Calculated properties

Crystal; Symmetry; Case; Method; Remark; Result
monoclinic hafnia; #14; N-Ta pair (N_O–Ta_Hf), ground-state structure at each charge state q; r2SCAN meta-GGA; "the supercell may bias an open shell's anisotropy; not checked against measurements"; "lowest eigenvalue of the elastic dipole tensor in charge state -1, with the Fermi level at the VBM (positive for lattice expansion) -2.6 eV; intermediate principal value of the force dipole tensor (elastic dipole, positive for dilation of the crystal) in the -1 charge state, E_F at the valence band top -1.7 eV; P_1 in the -1 charge state for E_F = E_v (elastic dipole principal values ordered P_1 ≥ P_2 ≥ P_3, positive for dilatation of the crystal) 4.5 eV"
a-GaZnO (Ga:Zn = 1:5); -; "Zn atom (bonded to 4 O; to 5 O without the defect; 2.29 Å from the defect) at an O vacancy with one H 2.4 Å away (charge -1; as H on metal; the missing O was bonded to 4 Zn; the metals nearest to the vacant site are Zn at 1.6 Å, Zn at 1.6 Å, Zn at 1.8 Å, Zn at 2.3 Å and Zn at 3.2 Å)"; LAK on r2SCAN geometries; "such values missed their lab check; a learned potential made the glass; the structure isn't a minimum in HSE06; it may ionize in a larger cell; metals trap two of the electrons, and in HSE06 such forms are almost never as stable as charge +1"; ⁶⁷Zn quadrupole coupling C_Q (eQV_zz/h) 17.3 MHz
a-GaZnO (Ga:Zn = 1:2); -; "O atom (bonded to 1 Ga and 3 Zn; 3.20 Å from the defect) at an O vacancy holding one H (charge +1; as H on metal; the missing O was bonded to 3 Ga; nearest metals Ga at 1.8 Å, Ga at 1.9 Å, Ga at 2.5 Å, Zn at 3.4 Å and Zn at 3.6 Å)"; LAK on r2SCAN geometries; "such values missed their lab check; a learned potential made the glass; includes a lasting rearrangement of the glass"; ¹⁷O QCC (C_Q) -2.29 MHz
amorphous Al2O3 with fluorine, reconstructed; -; one impact of a neutral 35 eV Ar atom, θ_i = 0°, b = 1.32 Å from F at +0.7 Å and 1.45 Å from Al at −0.5 Å relative to the top, T_slab = 0 K; r2SCAN meta-GGA; "not checked against measurements; one trajectory, not a mean; a learned potential made the glass"; permanent energy change of the relaxed substrate and any sputtered or scattered species at rest, referenced to the unbombarded substrate and free projectile 0.66 eV
nickel monosilicide (NiSi); #62; freestanding 1.11 nm (001) film, 16 atomic layers, Si termination top and bottom, bulk-truncated d_12(Si–Ni) = 0.59 Å, ordered O adatoms (5.9 nm⁻²) on the top face only, 300 K, I ∥ [010]; r2SCAN meta-GGA; not checked against measurements; "ballistic electrical conductance per unit transverse length 5.72 G₀/nm; ballistic conductance normalised to cross-sectional area 0.398 ×10¹⁵ S/m²; per-area ballistic conductance ratio (G/A)/(G/A)_bulk 0.702; (σ/τ)/(σ/τ)_bulk at equal constant τ 0.603; ballistic conductance ratio G/G_clean (same crystallographic direction) 0.761"
3C-gallium(III) phosphide; -; Zn-vacancy pair (Zn_Ga–V_P), ground-state structure at each charge state q; HSE06 hybrid DFT; not checked against measurements; "relaxation volume of the defect with charge 0 -8.1 Å^3; minimum dE_f/dε over defect orientations for biaxial tensile strain in the (001) plane, charge state 0 28 meV/%; maximum dE_f/dε over defect orientations for biaxial tensile strain in the (001) plane, charge state 0 95 meV/%; lowest slope of formation energy vs. tensile strain among defect orientations, uniaxial stress along [110], charge 0 3 meV/%; highest slope of formation energy vs. tensile strain among defect orientations, uniaxial stress along [110], charge 0 90 meV/%"
niobium mononitride (NbN); #187; Pt diffusing by the vacancy mechanism, Nb-substitutional, in a pair with V_Nb, rich limits at Δμ_i = 0 or zero vacancy formation energy, whichever is reached first, without other compounds; optB86b-vdW on r2SCAN geometries; "the same calculation in r2SCAN missed its lab check; diffusion in real samples may be far faster"; "Nb-rich activation energy for diffusion via equilibrium vacancies 5.92 eV; N-rich activation energy for diffusion via equilibrium vacancies 3.25 eV"
second intermediate in the aqueous cleavage of the Si-Si bond of SiH(OH)-SiH2 in the ring SiH(OH)(SiH2)5 (a cluster model of amorphous silicon) by F⁻; -; "3 further explicit waters, etchant at 1 mol/L, associative path; at this point: with the bond broken and a new group on the center"; B3LYP-D4/C-PCM; -; "distance between the central Si and the leaving Si 4.123 Å; new Si–F bond length 1.637 Å; angle subtended at the central atom by the added group and the leaving group 103 °"
perovskite BaTiO3:Zn,Nb (1 Zn_Ti + 2 Nb_Ti per 8 f.u.); -; lowest-energy configuration in the search, zero-stress geometry, symmetry Cm; r2SCAN+rVV10; not checked against measurements; "proportion of the valence band edge derived from oxygen states 0.76; proportion of the valence band edge derived from zinc states 0.18; proportion of the valence band edge derived from titanium states 0.05; Ti weight at the conduction band minimum (CBM) 0.66; Nb weight at the conduction band minimum (CBM) 0.22; O weight at the conduction band minimum (CBM) 0.11"
cubic yttria; #206; Si-vacancy pair (Si_Y–V_O), charge 0, spin 1/2, on the Y site with 6 O at a mean 2.28 Å, about C1 symmetry, nucleus: Y with 5 O at 2.17 to 2.33 Å, 3.95 Å from the atom with the most spin; PBEsol on HSE06 geometries; this charge is never the stable one; spin density integrated over the atom's Voronoi cell 0.085 electrons
Al(CH3)2Cl2 on the Al-terminated (100) surface of NiAl; -; -; rev-vdW-DF2; some starts fell apart, so it may be short-lived; "adsorbate net charge from Bader charge analysis -0.98 e; adsorption-induced work function shift Δφ for a surface area of 1.0 nm² per adsorbate -0.10 eV; maximum harmonic vibrational wavenumber of the adsorbate 3012 cm⁻¹"
Pt(110)/m-ZrO2(001) (P21/c)/Pt(110) capacitor under short-circuit boundary conditions; -; d = 8 cation planes, strain-clamped to the polar phase, the 2-fold a axis along the polar phase's long axis, fcc Pt coherently strained to it, sharp single-domain model; PBEsol with a finer k-mesh on r2SCAN+rVV10 geometries; "the same calculation in HSE06 missed its lab check; the electrode is strained by up to 5.3%; an electrode reconstructed"; "two-interface average electron barrier Φ_e 1.48 eV; mean Schottky barrier for holes at the two interfaces 2.17 eV"
antipolar orthorhombic (Pbca) Hf0.5Zr0.5O2 with Ba on 6.25% of the cation sites and compensating vacancies on 3.12% of the O sites; -; clamped to the polar phase's (001) plane at -2% biaxial strain, in its own lowest orientation, one quasi-random Hf15Zr15Ba2O62 cell; HSE06 on r2SCAN+rVV10 geometries; not checked against measurements; "top of the occupied states relative to that of the polar orthorhombic Pca2_1 film, anion-aligned -0.19 eV; CBM relative to the polar Pca21 film's CBM, anion-aligned -0.11 eV"
cobalt disilicide (CoSi2); #225; fluorite-type structure, at 2 GPa hydrostatic tension, shear on (001) along [110] with other stresses relaxed, stress and strain relative to the dilated state; r2SCAN meta-GGA; -; "separation of the cobalt–silicon neighbours most extended by the load when sheared to 0% strain 2.308 Å; separation of the cobalt–silicon neighbours most extended by the load when sheared to 1.4% strain 2.314 Å; separation of the cobalt–silicon neighbours most extended by the load when sheared to 3.5% strain 2.324 Å; separation of the cobalt–silicon neighbours most extended by the load when sheared to 7% strain 2.341 Å; separation of the cobalt–silicon neighbours most extended by the load when sheared to 10.5% strain 2.357 Å"
Mo(110)/w-Al0.67Sc0.33N(0001)/Mo(110) capacitor in short circuit; -; 8 cation planes thick, ordered alloy with zigzag chains of the rarer cation, bcc Mo strained to fit the film, abrupt single-domain model, with 1/3 H added for each outermost cation at its top interface, at the bottom electrode; PBEsol on r2SCAN+rVV10 geometries; "the same calculation in r2SCAN+rVV10 missed its lab check; includes any change in the interface's bonding"; switching-induced shift of the electron injection barrier (P away from minus toward the electrode) -0.30 eV
amorphous In-Ga-Zn oxide (In:Ga:Zn = 1:4:1); -; "O atom (bonded to 2 Ga and 1 Zn; 1.97 Å from the defect) at an O vacancy holding two H (charge +2; as one H on metal and a hydroxyl; the missing O was bonded to 2 Ga and 1 Zn; nearest metals Ga at 1.9 Å, Ga at 2.2 Å, Zn at 2.6 Å, Ga at 3.0 Å and Ga at 3.6 Å)"; r2SCAN meta-GGA; "such values missed their lab check; a learned potential made the glass"; "¹⁷O QCC (C_Q) 4.61 MHz; EFG asymmetry parameter η 0.41"
bixbyite indium(III) oxide; #206; N-Zn pair (N_O–Zn_In), charge +2, spin 1, on the In site with 6 O at a mean 2.19 Å, about C1 symmetry, nucleus: N with 1 O at 1.26 Å and 1 Zn at 2.21 Å, part of the defect and with the most spin; HSE06 hybrid DFT; -; "¹⁴N A-tensor eigenvalue of smallest magnitude -15.2 MHz; ¹⁴N principal hyperfine coupling constant (middle by magnitude) 34.8 MHz; largest-magnitude principal component of the nitrogen-14 hyperfine interaction 38.0 MHz; core-polarization contribution to the ¹⁴N isotropic hyperfine coupling constant -33.0 MHz"
Os-Al compound OsAl; #221; Ir substitutional on Al, rich limits from the elemental reference phases or the onset of spontaneous vacancy formation, neglecting secondary compound phases; optB86b-vdW on r2SCAN geometries; not checked against measurements; "Ir impurity formation energy in the Os-rich limit, referenced to bulk Ir 1.34 eV; Ir impurity formation energy in the Al-rich limit, referenced to bulk Ir 2.08 eV"
ZrO2 (polar orthorhombic Pca2₁) doped with Ga on 12.5% of the cation sublattice and charge-balanced by vacancies on 3.12% of O sites; -; coherent with the (001) plane of the polar phase at 0% biaxial strain, in its own most stable orientation, one SQS supercell (Zr28Ga4O62); r2SCAN+rVV10; the best-oriented polar phase is strongly distorted; "unit-cell volume per cation site 33.68 Å^3; average in-plane normal stress, (σ_1 + σ_2)/2, tension positive 0.0 GPa"
diamond(001)-2×1-H; -; neutral Al atom on C's site, cell cross-section 1.01 nm² parallel to the surface; rev-vdW-DF2//r2SCAN+rVV10; "r2SCAN+rVV10 missed its lab check; includes a rearrangement of the surface"; "ΔE_seg (L9 → L1, surface layer), <0 favourable -5.30 eV; segregation energy from the ninth to the third atomic layer (under a dimer row), negative if favourable -0.70 eV"
amorphous In-Ga oxide (In:Ga = 1:2); -; Ga atom (bonded to 5 O at 1.84 to 2.22 Å), defect-free, quenched sample 4; r2SCAN meta-GGA; "such values missed their lab check; a learned potential made the glass"; "⁷¹Ga C_Q -17.5 MHz; EFG asymmetry parameter η 0.12"
w-aluminum nitride; -; Mg-Zn pair (Mg_Al–Zn_Al), charge 0, spin 1, about Cs symmetry, nucleus: Al with 4 N at 1.88 to 1.93 Å, 4.94 Å from the atom with the most spin; PBEsol on HSE06 geometries; -; "quadrupole coupling constant C_Q(²⁷Al) 4.89 MHz; spin density integrated over the atom's Voronoi cell 0.003 electrons"
CH3CHCH2 on Ir(100); -; -; RPBE//rev-vdW-DF2; the same calculation in rev-vdW-DF2 missed its lab check; "ΔE_ads (negative for stable adsorption) -0.69 eV; formation energy ΔE_f with respect to gaseous CH4 and H2 2.34 eV"
Mo5Si3 deposition via 5 Mo(CO)6(g) + 9 SiH2Cl2(g) → Mo5Si3(s) + 6 SiHCl3(g) + 30 CO(g) + 6 H2(g); -; -; rev-vdW-DF2; this method missed its lab check, putting depositions too far uphill; "reaction energy (electronic) 21.54 eV; free energy of reaction, ΔG_r, at 200 °C and a partial pressure of 1 bar for each gas 1.53 eV; free energy of reaction, ΔG_r, at 300 °C and a partial pressure of 1 bar for each gas -2.25 eV; free energy of reaction, ΔG_r, at 400 °C and a partial pressure of 1 bar for each gas -5.98 eV"